DFT results

At the r2SCAN meta-GGA level, Ti6InAl5 (Immm) shows a states at the Fermi level of 0.71 per eV per atom.
At the r2SCAN meta-GGA level, ordered GeBr0.5Cl1.5 (C2/m) shows a r2SCAN gap without the coupling of 2.86 eV.
At the r2SCAN+rVV10 level, Au1 Ga2 Li1 Te4 (I-4) shows an energy of formation of -0.5 eV/atom.
According to r2SCAN meta-GGA, HfPt7Si2 (I4/mmm) has a mean Bader charge (Hf) of 2.02 e, a mean Bader charge (Pt) of -0.74 e and a mean Bader charge (Si) of 1.58 e.
According to r2SCAN meta-GGA, Cu16 Mg6 Si7 (Fm-3m) has a field gradient Vzz (Mg) of 1.09 ×10²¹ V/m², a field gradient's asymmetry (Mg) of 0.00, a quadrupole coupling size (Mg) of 5.23 MHz and a highest NQR line (Mg) of 1.57 MHz.
At the r2SCAN meta-GGA level, C3 Sc4 Sn3 Ti2 (C2/c) shows a states at Fermi level with spin-orbit coupling of 0.33 per eV per atom.
According to r2SCAN meta-GGA, C2 Ce1 Co1 (Cc) has a largest spin moment within a sphere of 0.68 μB and a best other order less best altermagnet of -10 meV per magnetic atom.
At the r2SCAN meta-GGA level, Ca2 Ge1 Rh5 Si2 (P4/mbm) shows an electrons per atom (filled shells, Si 3p) of 2.8 and a band centre from the Fermi level (filled shells, Si 3p) of -4.29 eV.
According to r2SCAN meta-GGA, Ag3 S4 Sb1 (I-42m) has a distance to the next valence band of 0.00 eV.
According to r2SCAN meta-GGA, Zr3Pt3In2Al (Amm2) has an elastic constant (C44) of 78.4 GPa, an elastic constant (C55) of 85.5 GPa and an elastic constant (C66) of 81.5 GPa.
According to r2SCAN meta-GGA, Ru2 Ta3 (P4/mmm) has a shear modulus of 54.7 GPa, a Young's modulus of 153 GPa, a Poisson ratio of 0.40, a density of 15.3 g/cm³, a hydrostatic bulk modulus of 251 GPa and a universal anisotropy index of 4.6.
According to r2SCAN+rVV10, Cu3 P5 Sr6 (P42mc) has an energy of formation of -0.9 eV/atom.